Simulation summary

Q: What does r²SCAN give for a Zn atom (neighbours O at 2.02, 2.03 and 2.06 Å; H at 1.63 Å; nearest metal Zn at 2.97 Å; 1.63 Å from the defect) at interstitial H (charge -1; as H on metal; nearest metals Zn at 1.6 Å, Ga at 1.8 Å, In at 3.0 Å, Zn at 3.5 Å and In at 3.5 Å) in amorphous oxide with a metal composition of In:Ga:Zn = 2:1:2 (remark: not checked against measurements; a learned potential made the glass; usually not the lowest form at this charge; includes a lasting rearrangement of the glass; without the cell's charged background, about 0.2 eV higher per unit of positive charge; with the core hole its sign may differ)?
A: The ΔE$_B$(Zn 1s, initial state) with respect to the pristine-film Zn average is 0.60 eV and the Zn 1s binding energy shift in the initial-state approximation, relative to the same atom without the defect is 0.70 eV.